Calculations on SbNO [I212121] with DFT (LDA) yield an average electron effective mass of 0.42 m_0.
With DFT (PBEsol), we obtain for Ag7Au [C2/m] a ΘD (elastic) of 229.7 K.
Calculations on Gd4PtHg2Ga [Pmmm] (-0.75% uniaxial strain along [010]) with DFT (PBEsol) yield a volume per atom of 23.4 Å³/atom.
With DFT (r2SCAN), we obtain for Hf2CS MAX phase (-1% biaxial strain in the (0001) plane) a perpendicular strain ε⊥ along the (0001) normal of 0.645 %.
Calculations on Mg2PbZnTe4 [Cm] with DFT (PBEsol) yield a directional harmonic mean hole mass ⟨1/mh*⟩⁻¹ of 0.579 m_0.
Measurements on SiO2 (amorphous, fused silica) find a shear modulus of 31.2 GPa (listed as c44 of the isotropic solid) and a Young's modulus of 72.4 GPa (298 K). With DFT (LDA), we obtain for pyrite-type silicon(IV) oxide a Hill shear modulus of 241.9 GPa, a modulus of elasticity (Hill average) of 586.9 GPa, an elastic stiffness c11 of 685.9 GPa, an elastic stiffness c12 of 167.9 GPa and an elastic stiffness c44 of 231.2 GPa.
Calculations on Ba2ZrPbO6 [C2/m] with hybrid DFT (HSE06) yield a median photon energy hν for optical transitions of 9.308 eV.
With hybrid DFT (HSE06), we obtain for Cs2RbFeF6 [I4/m] (spins alternating (101) planes) a calculated VBM–CBM gap of 5.27 eV.
With DFT (PBEsol), we obtain for AgInGa5 [P4/mmm] a volume per atom of 19.6 Å³/atom.
With hybrid DFT (HSE06), we obtain for La2AgAs2O [C2/m] (on the lattice of La2AgP2O) a calculated VBM–CBM gap of 0.58 eV.
With SevenNet-l3i5 (machine-learned potential), we obtain for Sr4SiGe3 [Cm] a bulk modulus of 35 GPa.
Calculations on Ti2SSe3 [Pm] with r²SCAN+rVV10 yield an average nearest-neighbor distance at the 6-coordinate Ti site of 2.520 Å.